{"formula": "monoclinic Ag2GeTe2Se", "sg": "Cc, No. 9", "case": "temperature: 300", "xc": "Boltzmann equation in r²SCAN", "mean relative phonon linewidth at 300 K (BTE, r2SCAN) [%]": 10.25}